Calculated properties

compound  case  functional  remark  result
ZrMo$_{2}$(111) (Fd$\bar{3}$m)/Zr$_{2}$N$_{2}$S(0001) (P6$_{3}$/mmc)  -  r2SCAN+rVV10  this method failed a lab check: work of separation  work of separation 3.03 J/m²
Ge(110) (Fd$\bar{3}$m)/CaP(10$\bar{1}$0) (P$\bar{6}$2m) interface  -  r2SCAN+rVV10 with HSE06 band edges  -  valence offset (film less substrate) 0.93 eV; conduction offset (film less substrate) 0.57 eV
Dy$_{2}$O$_{3}$(110) (Ia$\bar{3}$)/PbS(100) (Fm$\bar{3}$m) interface  -  r2SCAN+rVV10 with HSE06 band edges  4f levels left out  valence offset (film less substrate) -2.71 eV
Au(111) (Fm$\bar{3}$m)/WS$_{2}$(0001) (P6$_{3}$/mmc)  -  r2SCAN+rVV10  -  shortest distance across 2.98 Å; interface dipole 0.63 eV
SrN$_{2}$O$_{6}$(100) (Pa$\bar{3}$)/HgCdO$_{2}$(11$\bar{1}$) (C2/m) interface  -  r2SCAN+rVV10 with HSE06 band edges  -  valence offset (film less substrate) -2.85 eV; conduction offset (film less substrate) 1.08 eV
single-layer TiS$_{3}$ contacted by W(110)  -  r2SCAN+rVV10 with HSE06 band edges  the sheet didn't stay whole; this method failed a lab check: a barrier's change between two contacts, against spectra  electron barrier -0.024 eV; hole barrier 1.139 eV
P63/mmc Na3P(10-11) on Pca21 HfO2(100)  -  r2SCAN+rVV10  -  work of separation 0.73 J/m²; shortest distance across 2.31 Å; interface dipole -1.70 eV
single-layer WSe$_{2}$ contacted by Au(100)  -  r2SCAN+rVV10  -  unrelaxed work of separation 0.718 J/m²; spacing 2.798 Å; work function of the contact 5.202 eV; change of vacuum level on adding the sheet -0.813 eV
Immm V3B4(001) on I-42d AgAlTe2(110)  -  r2SCAN+rVV10  this method failed a lab check: work of separation  work of separation 2.26 J/m²
LaOBr(001) (P4/nmm)/Ta(110) (Im$\bar{3}$m)  -  r2SCAN+rVV10  an idealized interface; this method failed its lab check  inverse interface capacitance with frozen ions -3.2 m²/F; added equivalent oxide thickness with frozen ions -1.1 Å
Ge/SiGe (Ge fraction 0.65625) heterojunction, (001) orientation, at the in-plane lattice constant of Ge  -  HSE06+SOC  -  electron barrier from the first layer into the second -0.179 eV; hole barrier from the first layer into the second 0.200 eV; calculated first layer's gap 0.716 eV; calculated second layer's gap 0.737 eV
ZrPtGe(001) (Pnma)/TlErS$_{2}$(0001) (R$\bar{3}$m)  -  r2SCAN+rVV10  -  shortest distance across 2.67 Å; interface dipole 1.79 eV
indium substituted for germanium or silicon at the interface of Si$_{0.75}$Ge$_{0.25}$ grown on Si(110)  incorporated dose: 1.19x10^14 at/cm2  DFT-HSE06  the alloy is an ordered stand-in  energy relative to the main interface site (in place of Si, in the interior of Si) 0.13 eV; energy relative to the main interface site (in place of Si, in the first atomic layer of Si0.75Ge0.25) 0.01 eV; energy relative to the main interface site (in place of Si, in the second atomic layer of Si0.75Ge0.25) 0.00 eV; energy relative to the main interface site (in place of Si, in the interior of Si0.75Ge0.25) -0.02 eV
HfO$_{2}$(111) (Fm$\bar{3}$m)/GeSb$_{2}$Te$_{4}$(0001) (R$\bar{3}$m)  -  r2SCAN+rVV10  -  work of separation 0.41 J/m²; shortest distance across 2.89 Å; interface dipole 0.31 eV
YPt$_{2}$(111) (Fd$\bar{3}$m)/KNdTe$_{2}$(0001) (R$\bar{3}$m)  -  r2SCAN+rVV10  this method failed a lab check: work of separation  work of separation 0.83 J/m²
Ir3Si on amorphous Al2O3  -  r2SCAN with HSE06 band edges  a learned potential made the glass; doubtful  hole barrier 3.521 eV
Ir(111) (Fm$\bar{3}$m)/SrZn$_{2}$As$_{2}$(0001) (P$\bar{3}$m1) interface  -  r2SCAN+rVV10 with HSE06 band edges  this method failed a lab check: a barrier's change between two metals on one substrate  electron barrier 0.41 eV; hole barrier 0.68 eV
Pd(001) on top of TiSi(001)  -  r2SCAN+rVV10  this method failed its lab check  work of separation 4.26 J/m²; work of adhesion (at most twice the metal's surface energy) 4.20 J/m²; contact angle 0 degrees
Cl as an interstitial at the interface of Al(001) on Ge(001)  1.55×10¹⁴ per cm²  DFT-r2SCAN  another sort of site lies lower; a lone dopant may differ; an idealized interface; this method failed its lab check  electron barrier 0.24 eV; hole barrier 0.11 eV
Ga_Si at the TiSi(101)/Si(001) interface  incorporated dose: 1.69x10^14 at/cm2  DFT-r2SCAN  a nearly equal site gives another shift; an idealized interface; this method failed its lab check  segregation energy (from the interior of Si) -0.92 eV; segregation energy (from the interior of TiSi) -0.69 eV; partition energy (inside TiSi less inside Si) -0.23 eV; shift of the electron barrier (doped less clean) -0.03 eV
InGaSb (In fraction 0.875)/ZnMgTe (Zn fraction 0.125) heterojunction, (110) orientation, at the in-plane lattice constant of In$_{0.875}$Ga$_{0.125}$Sb  -  HSE06+SOC  a layer has next to no gap; this method failed a lab check: barrier for electrons  electron barrier from the first layer into the second 1.272 eV
largely disordered BaHf on an a-Al$_{2}$O$_{3}$ substrate  -  DFT-r2SCAN  a learned potential made the glass  work function of the parted electrode 2.335 eV; unrelaxed work of separation 3.453 J/m²
crystalline TaWC$_{2}$ on an a-Al$_{2}$O$_{3}$ substrate, interfacial oxygen 2 nm⁻²  -  r2SCAN with HSE06 band edges  a learned potential made the glass; doubtful  hole barrier 3.426 eV
AuIn$_{2}$ contact on AlP(110)  -  DFT-r2SCAN  -  interface energy 0.97 J/m²
Pm-3m YB6(110) on I4/mmm Dy2O2Te(103)  -  r2SCAN+rVV10  this method failed a lab check: work of separation  work of separation 1.40 J/m²
interstitial H at the Au(001)/GaAs(001) interface  incorporated dose: 1.56x10^14 at/cm2  DFT-r2SCAN  a lone dopant may differ; an idealized interface; this method failed its lab check on Si and Ge  electron barrier 0.53 eV; hole barrier 0.43 eV
Ta$_{2}$C(0001) (P$\bar{3}$m1)/InSb(111)A (F$\bar{4}$3m)  -  r2SCAN+rVV10  this method failed a lab check: work of separation  work of separation 3.04 J/m²
I4mm BaSrTi2O6(100) [perovskite (110)] on P21/c LaTaO4(100)  -  r2SCAN+rVV10  -  work of separation 1.25 J/m²; shortest distance across 2.37 Å; interface dipole 0.38 eV
La$_{2}$O$_{2}$S(01$\bar{1}$1) (P$\bar{3}$m1)/Sr$_{2}$Si(001) (Pnma)  -  r2SCAN+rVV10  -  work of separation 0.64 J/m²; shortest distance across 2.39 Å; interface dipole 0.15 eV
In0.375Ga0.625P/AlAs on GaAs(001)  -  HSE06+SOC  -  electron barrier from the first layer into the second -0.105 eV; hole barrier from the first layer into the second 0.125 eV; calculated first layer's gap 1.951 eV; calculated second layer's gap 1.971 eV
Mg$_{2}$Cu contact on SiGe(001)  -  r2SCAN with HSE06 band edges  this method failed its lab check  electron barrier 0.61 eV; hole barrier 0.42 eV
Pa(110) (I4/mmm)/Zr$_{3}$O(0001) (R$\bar{3}$c)  -  r2SCAN+rVV10  -  work of separation 3.75 J/m²; shortest distance across 3.16 Å; contact potential -0.80 eV